Computed values

Task: estimate the r2SCAN+rVV10 result for TaTeCl9 (P-1).
Answer: average volume of tantalum atoms by Bader partitioning 10.8 Å³, average volume of tellurium atoms by Bader partitioning 18.9 Å³ and average volume of chlorine atoms by Bader partitioning 29.8 Å³

Q: What does r2SCAN+U give for InGa$_{2}$MoO$_{6}$ (No. 15)?
A: The average volume of indium atoms by Bader partitioning is 11.4 Å³, the average volume of gallium atoms by Bader partitioning is 8.8 Å³, the average volume of molybdenum atoms by Bader partitioning is 12.6 Å³ and the average volume of oxygen atoms by Bader partitioning is 13.3 Å³.

Q: What does r2SCAN+rVV10 give for ZrSe$_{2}$Br$_{2}$ (No. 2)?
A: The average volume of zirconium atoms by Bader partitioning is 13.0 Å³, the average volume of selenium atoms by Bader partitioning is 29.5 Å³ and the average volume of bromine atoms by Bader partitioning is 33.2 Å³.

Task: estimate the DFT (r2SCAN) result for K$_{2}$Zn$_{3}$SiAs$_{4}$ (No. 21).
Answer: average volume of potassium atoms by Bader partitioning 22.2 Å³, average volume of zinc atoms by Bader partitioning 14.6 Å³, average volume of silicon atoms by Bader partitioning 13.6 Å³ and average volume of arsenic atoms by Bader partitioning 32.8 Å³

Task: estimate the DFT (r2SCAN) result for Ca$_{2}$Cu$_{6}$As$_{5}$ (No. 139).
Answer: average volume of calcium atoms by Bader partitioning 13.8 Å³, average volume of copper atoms by Bader partitioning 13.8 Å³ and average volume of arsenic atoms by Bader partitioning 22.3 Å³

Task: estimate the DFT (r2SCAN) result for CaLa$_{2}$Pt$_{9}$ (No. 166).
Answer: average volume of calcium atoms by Bader partitioning 13.5 Å³, average volume of lanthanum atoms by Bader partitioning 19.4 Å³ and average volume of platinum atoms by Bader partitioning 19.7 Å³

Q: What does r2SCAN+rVV10 give for CuAs$_{2}$Cl (No. 160)?
A: The average volume of copper atoms by Bader partitioning is 12.2 Å³, the average volume of arsenic atoms by Bader partitioning is 22.6 Å³ and the average volume of chlorine atoms by Bader partitioning is 24.4 Å³.

Q: What does DFT (r2SCAN) give for YVMnSi$_{2}$ (No. 119)?
A: The average volume of yttrium atoms by Bader partitioning is 15.1 Å³, the average volume of vanadium atoms by Bader partitioning is 12.3 Å³, the average volume of manganese atoms by Bader partitioning is 14.4 Å³ and the average volume of silicon atoms by Bader partitioning is 21.2 Å³.

Task: estimate the DFT (r2SCAN) result for TaCo2B2 (Cmc21).
Answer: average volume of tantalum atoms by Bader partitioning 11.7 Å³, average volume of cobalt atoms by Bader partitioning 10.0 Å³ and average volume of boron atoms by Bader partitioning 8.0 Å³

Q: What does r2SCAN+rVV10 give for FeS (No. 67)?
A: The average volume of iron atoms by Bader partitioning is 11.8 Å³ and the average volume of sulfur atoms by Bader partitioning is 24.9 Å³.

Task: estimate the r2SCAN+rVV10 result for CsHgAsSe3 (P21/c).
Answer: average volume of cesium atoms by Bader partitioning 39.2 Å³, average volume of mercury atoms by Bader partitioning 26.1 Å³, average volume of arsenic atoms by Bader partitioning 21.5 Å³ and average volume of selenium atoms by Bader partitioning 34.9 Å³

Q: What does DFT (r2SCAN) give for CsNaSnF6 (Pbcn)?
A: The average volume of cesium atoms by Bader partitioning is 35.0 Å³, the average volume of sodium atoms by Bader partitioning is 8.2 Å³, the average volume of tin atoms by Bader partitioning is 9.3 Å³ and the average volume of fluorine atoms by Bader partitioning is 16.8 Å³.

Q: What does r2SCAN+rVV10 give for Cd(NH3)2B6O10N2H6 (Fdd2)?
A: The average volume of cadmium atoms by Bader partitioning is 14.8 Å³, the average volume of boron atoms by Bader partitioning is 1.3 Å³, the average volume of oxygen atoms by Bader partitioning is 13.4 Å³, the average volume of nitrogen atoms by Bader partitioning is 14.2 Å³ and the average volume of hydrogen atoms by Bader partitioning is 3.0 Å³.

Q: What does DFT (r2SCAN) give for ScPdGa (P63/mmc)?
A: The average volume of scandium atoms by Bader partitioning is 11.1 Å³, the average volume of palladium atoms by Bader partitioning is 22.8 Å³ and the average volume of gallium atoms by Bader partitioning is 17.4 Å³.

Task: estimate the DFT (r2SCAN) result for Sc$_{3}$Zn$_{8}$ (No. 71).
Answer: average volume of scandium atoms by Bader partitioning 11.9 Å³ and average volume of zinc atoms by Bader partitioning 18.3 Å³

Task: estimate the DFT (r2SCAN) result for La$_{3}$Au$_{9}$Ga$_{2}$ (No. 71).
Answer: average volume of lanthanum atoms by Bader partitioning 21.5 Å³, average volume of gold atoms by Bader partitioning 23.0 Å³ and average volume of gallium atoms by Bader partitioning 15.4 Å³